{"compound": "Hf3S4SeTe", "space_group": "Cm", "system": "2D slab, 1L nanosheet", "method": "HSE12s", "theoretical band gap Eg [eV]": 0.72}
{"compound": "Ga2PBi", "space_group": "I-42d", "method": "WC", "theoretical band gap Eg [eV]": 0.00}
{"compound": "(010)-oriented Sn2GaAu2 surface", "space_group": "Cmc21", "system": "film thickness 19.4 Å", "method": "HSE06", "theoretical band gap Eg [eV]": 0.00}
{"compound": "(10-10)-oriented MgZn2-type Cd2Ca surface", "system": "film thickness 15.4 Å", "method": "PBEsol", "theoretical band gap Eg [eV]": 0.00}
{"compound": "AlIn5As6", "space_group": "R3", "method": "r²SCANh", "theoretical band gap Eg [eV]": 0.99}
{"compound": "Ga3InAs2Sb2", "space_group": "Cm", "method": "r²SCAN+D3(BJ)", "theoretical band gap Eg [eV]": 0.00}
{"compound": "In2Se", "space_group": "P63/mmc", "system": "(0001) surface, 16.9 Å film", "method": "HSE06", "theoretical band gap Eg [eV]": 0.00}
{"compound": "RuMgO4", "space_group": "I41/a", "method": "PBEsol", "theoretical band gap Eg [eV]": 0.00}
{"compound": "(101)-oriented Fe2BaSi2 surface", "space_group": "I4/mmm", "system": "film thickness 11.4 Å", "method": "HISS", "theoretical band gap Eg [eV]": 0.00}
{"compound": "(11-20)-oriented Zn3HgSe4 surface", "space_group": "P3m1", "system": "film thickness 4.1 Å", "method": "r2SCAN", "theoretical band gap Eg [eV]": 2.61}
{"compound": "GaTaOCl4", "space_group": "C2", "system": "2D slab, 3-layer stack", "method": "PBEsol", "theoretical band gap Eg [eV]": 1.79}
{"compound": "(001)-oriented UK2O4 surface", "space_group": "I4/mmm", "system": "film thickness 13.2 Å", "method": "HSEsol", "theoretical band gap Eg [eV]": 3.99}